crystal  space group  system  theory  remark  result
NiAs-type IrSn  P63/mmc  neutral Ir vacancy, Ir-rich  DFT-r2SCAN  -  unrelaxed formation energy 0.84 eV; change of net moment 0.0 μB
RbTmS2  R-3m, #166  (10-11)-oriented surface, half a layer of Rb termination above S  r2SCAN+rVV10  -  surface energy 0.70 J/m²
Sr3MnSn2O9  P-3m1, #164  (10-10)-oriented surface, half a layer of O termination above SrSnO, 2 O and SrSnO, from the bulk band edges  DFT-HSE06  -  ionization potential 7.77 eV
antiperovskite Ca3BiN  Pm-3m  Ca migration by the interstitial mechanism, charge: 2, path: the easiest  HSE06 on a learned potential's paths  -  migration barrier 0.35 eV
ScSbSe3  R3m, #160  N-on-Se substitution, Wyckoff site 3a, x = 0, y = 0, z = 0.38  r2SCAN+rVV10 with HSE06 band edges  -  transition level above valence band (0/-1) 0.01 eV; transition level below conduction band (0/-1) 1.23 eV
HfZrO4  Pc, #7  F-on-O substitution complexed with a Sr-on-Hf substitution, ordered alloy phase  PBE0  the host may rearrange around F_O–Sr_Hf(+2); the host may rearrange around Sr_Hf(+1)  binding energy (positive if they attract) (F_O(+1) + Sr_Hf(+1) → F_O–Sr_Hf(+2)) 0.38 eV
rock-salt CdO  -  Li at an interstitial site  r2SCAN with HSE06 band edges  -  transition level above valence band (+1/0) 0.89 eV; transition level below conduction band (+1/0) 0.01 eV
CrSeS  P-3m1, #164  -  r2SCAN+rVV10  -  net moment 0.00 μB per atom
beta-ReCl4  -  (0 0 1)-oriented surface, Cl termination above Cl and Cl, from the bulk band edges  r2SCAN+rVV10  -  ionization potential 6.93 eV
Ca2Cu5Al5  Pmmm, #47  (0 1 0)-oriented surface, CaCu2Al termination above 2 Al  DFT-r2SCAN  -  work function 3.31 eV
FeSnF4  P-1  (100) surface, ending in F over Fe, from the bulk band edges  DFT-HSE06  -  electron affinity 2.51 eV
Co21Ga0.5Ti1.5B6  Fm-3m, #225  random alloy  DFT-r2SCAN  -  energy of formation -0.19 eV per atom
o-HfO2  Pca21, #29  Al-on-Hf substitution complexed with a Sr-on-Hf substitution  DFT-r2SCAN  the host may rearrange around Al_Hf–Sr_Hf(-1)  metastable transition level above valence band (-1/-2) 1.10 eV
FeTi2O2(PO4)2  P21/c, #14  (1 0 0)-oriented surface, half a layer of Fe termination above O  r2SCAN+U  -  calculated gap at face 1.99 eV
ThGeSe  I4/mmm  (001) surface, ending in Se over Th  DFT-r2SCAN  -  work function 4.43 eV
YAgP2S6  P-31c  -  r2SCAN+rVV10  -  layer thickness between outermost nuclei 3.40 Å; layer strain when freed 0.0 %; layer spacing in the crystal 6.50 Å; shortest contact between layers 3.71 Å